ordered InAs0.5Sb0.5 (Pmc21) was studied in PBEsol, where its E_form equals -0.11 eV/atom.
Within r²SCAN, selenium-site phosphorus (PSe) in Cu3SbSe4 (P-43m) (substituted fraction x = 1/16) is found to have an electronic density of states near the Fermi level (within about 0.4 eV) of 0.424 states/eV per atom.
Within PET-OMat-S+D3(BJ) (machine-learned potential), nitrogen-site germanium (GeN) (6-fold site) in wurtsalt ZnZrN2 (substituted fraction x = 1/18) is found to have a substitution energy of 4.04 eV.
Within rVV10, a 2D sheet of RhSbSe4 (C2/m) (layer number N = 1) is found to have an ionization potential (IP) of 5.69 eV.